{"formula": "low-density amorphous InGaZnO4 (5.24 g/cm³)", "case": "O atom (bonded to 3 In and 1 Ga; to 3 In without the defect; 2.60 Å from the defect) at interstitial H (charge -1; as H on metal; nearest metals In at 1.8 Å, In at 1.9 Å, Zn at 2.6 Å, Ga at 2.8 Å and In at 3.4 Å)", "xc": "HSE06 on r2SCAN geometries", "remark": "such values missed their lab check; a learned potential made the glass; usually not the lowest form at this charge; includes a lasting rearrangement of the glass", "¹⁷O NMR quadrupolar coupling parameter C_Q [MHz]": 3.00}